Q: What does r2SCAN ΔSCF give for a Zn atom (with a share of the trapped electrons; neighbours O at 1.95, 1.98 and 2.37 Å; nearest metal Zn at 2.41 Å; 2.38 Å from the defect) at interstitial H (charge -1; as a hydroxyl; nearest metals Zn at 2.4 Å, Zn at 2.4 Å, Zn at 2.6 Å, Zn at 2.6 Å and Zn at 2.7 Å) in amorphous oxide of Ga and Zn in the atomic ratio 1:5 (remark: not checked against measurements; a learned potential made the glass; metals trap two of the electrons, and in HSE06 such forms are almost never as stable as charge +1; includes a lasting rearrangement of the glass; without the cell's charged background, about 0.2 eV higher per unit of positive charge)?
A: The EB(Zn 2p) − ⟨EB(Zn 2p, defect-free film)⟩ is -0.09 eV.

Task: estimate the HSE06 (partly with r2SCAN force constants) + T-matrix and Boltzmann transport result for an In-on-Zr substitution in baddeleyite (O2Zr) (1×10²⁰ cm⁻³ of defects in the -1 charge state, neglecting phonon-carrier scattering) (remark: the same calculation in r2SCAN missed its lab check on dopants that give free carriers; the defect's scattering is probably a little low; the host's anharmonic force constants fit less well than usual).
Answer: avg. phonon-defect scattering rate (ΔIFC only, f = 1.5 THz) 0.72 ns⁻¹, avg. phonon-defect scattering rate (ΔIFC only, f = 2 THz) 2.3 ns⁻¹, avg. phonon-defect scattering rate (ΔIFC only, f = 3 THz) 15 ns⁻¹, avg. phonon-defect scattering rate (ΔIFC only, f = 4 THz) 34 ns⁻¹, avg. phonon-defect scattering rate (ΔIFC only, f = 6 THz) 34 ns⁻¹ and avg. phonon-defect scattering rate (ΔIFC only, f = 8 THz) 52 ns⁻¹

Task: estimate the B2GP-PLYP-D3(BJ)//ωB97X-D3(BJ) result for the RuCl⁺ + H + 2e⁻ channel in electron ionization of gaseous RuHCl (remark: not checked against measurements; a ground state's spin is unsure).
Answer: thermodynamic threshold energy at 0 K 10.47 eV

Task: estimate the transition-state theory on rev-vdW-DF2//r2SCAN+rVV10 result for the reaction O-H* + Ru(acac)2(CO)2 → O-Ru(acac)(CO)2* + Hacac (Ru(acac)2(CO)2 = bis(acetylacetonato)dicarbonylruthenium) at a full inhibitor layer of (dimethylamino)trimethylsilane (bound by SiMe3(NMe2) + H* → SiC3H9* + C2H7N; 0.7 per nm²) on methylated amorphous SiO2 (a model of SiOCH), with 2.8 Si-CH3 and 1.4 OH per nm² (1.45 nm² cell, gas at 10 Pa) (remark: not checked against measurements; one patch of a glass that a learned potential made; the slab may have a lower form; with estimated vibrations).
Answer: kB T² d ln k_des/dT for the gaseous product at 250 °C 1.03 eV and log10 k_des (k_des in s⁻¹) for the gaseous product at 250 °C 8.9

Q: What does PBEsol on rescaled r2SCAN geometries give for the Ta-O pair (Ta on Al's site and interstitial O) in Al in Fm-3m, No. 225 (separated by 4.31 Å, 1 host atom adjacent to both, 4 Al around O, 108-site supercell) (remark: not checked against measurements; takes r2SCAN's k-mesh correction, which is too large for this functional; the interaction reaches far, so further shells and periodic images may matter)?
A: The binding energy (positive for attraction) is 0.113 eV.

Q: What does rev-vdW-DF2//r2SCAN+rVV10 give for AlMe3 adsorbed on bare amorphous InGaZnO4 (undissociated, 0.86 molecules/nm²) (remark: not checked against measurements; one small patch, and a learned potential made the glass; counts from the monomer, though the vapour can be largely dimers; at best metastable, as a reacted form is lower in r2SCAN+rVV10)?
A: The adsorbate binding energy Eb (more negative = stronger binding) is -2.03 eV.

Task: estimate the r2SCAN+rVV10 result for a vacuum-separated HfO2 (011) slab containing 8 cation layers and constructed from the monoclinic structure (space group P21/c) (exchange of one O for 2 F on both faces, 1 per face per 37 Å² cell) (remark: not checked against measurements).
Answer: mean d(cation–F) for 1-coordinate F at the surface 1.90 Å, mean QTAIM charge of surface fluorine bonded to 1 cation -0.69 e, mean cation–F bond length for 2-coordinate F at the surface 2.13 Å, average q_Bader of surface F bound to 2 cations -0.75 e, mean cation–O bond length for 3-coordinate O at the surface 2.10 Å and average q_Bader of surface O bound to 3 cations -1.30 e

Task: estimate the rev-vdW-DF2//r2SCAN+rVV10 result for the removal of one surface atom as MoBr3(g) on initially bare Mo(110), after adsorbing 14.3 Br per nm² (0.84 nm² cell) (remark: not checked against measurements; a rebuilt layer, which a real surface needn't reach; an upper bound).
Answer: ΔE_rem (minimum over sites found, any ligands supplied by the surface) 1.37 eV

Q: What does HSE06 give for wurtzite AlN with Nd on 16.7% of the cation sites (stress-free, one quasi-random Al40Nd8N48 cell) (remark: the same calculation in r2SCAN+rVV10 missed its lab check)?
A: The ordinary component of the high-frequency dielectric tensor, E ⊥ c is 4.83 and the extraordinary component of the high-frequency dielectric tensor, E ∥ c is 4.93.

Task: estimate the PBEsol result for oxygen-deficient ferroelectric o-phase ZrO2 (Pca2_1), uncompensated, O-site vacancy fraction 3.12% (Zr32O62 supercell, -2% biaxial strain in the (001) film plane) (remark: not checked against measurements).
Answer: a-axis lattice constant 5.149 Å, lattice constant b 4.951 Å and c lattice parameter 5.125 Å

Task: estimate the HSE06 result for a Nb interstitial defect in diamond cubic Si in Fd-3m, No. 227 (lowest-energy configuration for each charge state).
Answer: diagonal component of the isotropic elastic dipole tensor, P11 = P22 = P33 (charge state -1, EF at VBM, positive for lattice expansion) 2.8 eV

Task: estimate the r²SCAN result for S at the Σ13 (431)[-111] symmetric tilt grain boundary in fcc Cu (substituting for Cu 2.2 Å from the boundary plane, one solute atom per 0.98 nm²) (remark: this method missed its lab check).
Answer: dopant or impurity segregation energy, bulk Cu substitutional site as zero (negative if trapped) -0.73 eV